crystal	symmetry	system	functional	remark	result	expt.
TiTaGe2Si2	C2	(100) surface, 10.6 Å film	LDA	doubtful: it includes the strain energy of another functional's geometry	surface energy σ 2.00 J/m2	-
ordered In0.5Al0.5N (100) surface	Pmn2_1	film 4.9 angstroms in thickness	GGA-PBEsol	-	mean NN distance 1.901 angstrom; slab thickness between the outermost nuclei 3.559 angstrom; shortest interatomic distance 1.799 angstrom	-
trihafnium tetranitride	I4_1/amd	In incorporated on the Hf sublattice (In_Hf) (4-fold site), 1 out of 12	GGA-PBEsol	-	energy of substitution 5.28 eV	-
Zr3N2	R-3c	(0001) surface, 5.2 Å film	GGA-PBE	-	D(E) averaged from about 0.2 eV below to about 0.2 eV above E_F 1.074 states/eV per atom	-
ordered Si0.5Sn0.5	Cm	-	AM05	-	D(E) averaged from about 0.4 eV below to about 0.4 eV above E_F 0.134 states/eV per atom	-
Ga6TeSe5	Cm	-	HSE06@PBE	-	calculated E_g (direct) 1.522 eV	-
HfZrGeSiO8	Pmmm	-	GGA-PBE	-	ρ_calc 6.194 g/cm3; mean NN distance 1.939 angstrom; lattice constant a 3.039 angstrom; cell length b 6.563 angstrom; unit cell dimension c 6.700 angstrom; mean interatomic distance between germanium and its 6 nearest neighbouring atoms 2.000 angstrom	-
ordered Ta0.25Nb0.75 (110) surface	Fm-3m	film 6.9 angstroms in thickness	WC	doubtful: it includes the strain energy of another functional's geometry	surface energy σ 2.37 J/m2	-
zinc-blende AlP	F-43m	-	HSE06@PBE	-	calculated bandgap 2.31 eV	band gap = 2.45 eV (300 K, indirect)
AuAg3	Pmmn	(001) surface, 5.0 Å film	GGA-PBE	doubtful: it includes the strain energy of another functional's geometry	surface energy σ 0.97 J/m2	-
GaAgCs2Cl6 (11-20) surface	P-3m1	film 14.8 angstroms in thickness	GGA-PBE	-	mean NN distance 2.637 angstrom; slab thickness between the outermost nuclei 14.46 angstrom; shortest interatomic distance 2.392 angstrom	-
AlIn3Sb2As2	Cmm2	-	LDA	doubtful: it includes the strain energy of another functional's geometry	E_mix (ref. AlIn3As4 and AlIn3Sb4, both P-43m) 23.99 meV/atom	-